MnCo4Tl2In (Pmmm, no. 47) was studied in SevenNet-l3i5 (machine-learned potential) (remark: doubtful: it relaxed to a cell whose proportions differ from the given one's by over 8%), where its shear modulus (Hill average) equals 17.55 GPa, its Young's modulus (Hill average) equals 49.66 GPa, its Poisson's ratio (Hill average) equals 0.414, its longitudinal speed of sound in a polycrystal equals 3.344 km/s, its transverse speed of sound in a polycrystal equals 1.278 km/s and its elastic Debye temperature equals 172.3 K. LiNbSeO6 (R3, no. 146) was studied in PET-OMat-S (machine-learned potential), where its shear modulus (Hill average) equals 96.74 GPa, its Young's modulus (Hill average) equals 229.2 GPa, its elastic constant C11 equals 230.2 GPa, its elastic constant C12 equals 30.02 GPa, its elastic constant C13 equals 80.79 GPa and its elastic constant C33 equals 260.8 GPa. Pt6InAl (P4/mmm, no. 123) was studied in SevenNet-0 (machine-learned potential), where its shear modulus (Hill average) equals 42.03 GPa, its Young's modulus (Hill average) equals 118.0 GPa, its elastic constant C11 equals 245.9 GPa, its elastic constant C12 equals 192.2 GPa, its elastic constant C13 equals 180.7 GPa and its elastic constant C33 equals 241.3 GPa. Within PET-MAD-S 1.6 (machine-learned potential), InGa6Sb7 (I-4m2, no. 119) is found to have a shear modulus (Hill average) of 26.74 GPa, a Young's modulus (Hill average) of 67.44 GPa, an elastic constant C11 of 87.49 GPa, an elastic constant C12 of 17.78 GPa, an elastic constant C13 of 35.01 GPa and an elastic constant C33 of 72.26 GPa.